Simulation summary

With PW6B95-D3(BJ)//ωB97X-D3(BJ), we obtain for the gas-phase reaction TaH(CH₃)₂Cl₂ + H₂ → TaH₂(CH₃)Cl₂ + CH₄ (remark: the same calculation in ωB97M-V missed its lab check on activation energies) a 298 K activation enthalpy for the singlet channel measured from the separated-reactant asymptote of 89.7 kJ/mol.

With PW6B95-D3(BJ)//ωB97X-D3(BJ), we obtain for the gas-phase abstraction Ti(CH3CH(CH3)O)4 + CH3 → Ti(CH3CH(CH3)O)3(CH3C(CH3)O) + CH4 (remark: the same calculation in ωB97M-V missed its lab check on activation energies) an enthalpy barrier at 298 K with respect to the free reactants on the doublet potential energy surface of 15.4 kJ/mol.

Calculations on the insertion GeCl₄(g) + SiHCl(g) → GeCl₃SiHCl₂(g) with CCSD(T)//ωB97X-D3(BJ) (remark: the same calculation in ωB97M-V missed its lab check on activation energies; its basis overbinds saddles with such heavy atoms, so the barrier is probably too low) yield a 298 K activation enthalpy for the singlet channel measured from the separated-reactant asymptote of 11.1 kJ/mol.

Calculations on the gas-phase reaction MoO₂(acac)2 + HI ⟶ MoO(acac)2(OH)I, an addition (acac: acetylacetonate) with PBE0-D3(BJ)//ωB97X-D3(BJ) (remark: not checked against measurements) yield a 298 K activation enthalpy for the singlet channel measured from the separated-reactant asymptote of 43.3 kJ/mol.

With PW6B95-D3(BJ)//ωB97X-D3(BJ), we obtain for the ligand redistribution SiHCl₃(g) + In(CH₃)₃(g) → SiHCl₂CH₃(g) + In(CH₃)₂Cl(g) (remark: not checked against measurements) a 298 K activation enthalpy for the singlet channel measured from the separated-reactant asymptote of 69.2 kJ/mol.

Calculations on the vapor-phase conversion of Pt(CH₃)₂(CO)₂ into Pt(SiH₃)₂(CH₃)₂(CO)₂ via Si₂H₆ oxidative addition with PW6B95-D3(BJ)//ωB97X-D3(BJ) (remark: the same calculation in ωB97M-V missed its lab check on activation energies) yield a 298 K activation enthalpy for the singlet channel measured from the separated-reactant asymptote of 81.6 kJ/mol.

Calculations on the gas-phase protolysis GeH3I + HI → GeH2I2 + H2 with r²SCAN-D4//ωB97X-D3(BJ) (remark: the same calculation in ωB97M-V missed its lab check on activation energies) yield a 298 K activation enthalpy for the singlet channel measured from the separated-reactant asymptote of 127.5 kJ/mol.

Calculations on the gas-phase protolysis Ta(OH)I4 + H2O → Ta(OH)2I3 + HI with ωB97M-V//ωB97X-D3(BJ) (remark: this method missed its lab check on activation energies) yield a 298 K activation enthalpy for the singlet channel measured from the separated-reactant asymptote of 0.7 kJ/mol.

With PBE0-D3(BJ)//ωB97X-D3(BJ), we obtain for the gas-phase reaction Rh(NH₂)₂F₄ + NH₃ → Rh(NH₂)₃F₃ + HF (remark: the same calculation in ωB97M-V missed its lab check on activation energies; spin-contaminated; part of the path wasn't followed, so the barrier may be higher) an enthalpy barrier at 298 K with respect to the free reactants on the doublet potential energy surface of 101.2 kJ/mol.

With PW6B95-D3(BJ)//ωB97X-D3(BJ), we obtain for the gas-phase reaction ReCl₅ + N₂H₄ → Re(NH₂NH)Cl₄ + HCl (remark: the same calculation in ωB97M-V missed its lab check on activation energies; strong spin-orbit coupling is left out) a ΔH‡ (298 K, triplet path, vs. separated reactants) of -43.2 kJ/mol.

With CCSD(T)//PBE0-D3(BJ), we obtain for the gas-phase reaction CrCp2 + H2O → CrCp(OH) + CpH (remark: not checked against measurements; a ground state's spin is unsure; the program warned about an electronic state; the products need a change of spin; the barrier from the reactants' complex may be much higher) a ΔH‡ (298 K), one step, relative to separated reactants of 148.8 kJ/mol.

Calculations on the gas-phase reaction SiH₂I₂ + PH₃ → PH₂SiHI₂ + H₂ with PBE0-D3(BJ)//ωB97X-D3(BJ) (remark: the same calculation in ωB97M-V missed its lab check on activation energies) yield a 298 K activation enthalpy for the singlet channel measured from the separated-reactant asymptote of 192.2 kJ/mol.